PbRh6Sn (space group Cmmm, #65) by LDA (remark: doubtful: it includes the strain energy of another functional's geometry) => energy of mixing from Rh3Sn and Rh3Pb in the I4/mmm structure 1.991 meV/atom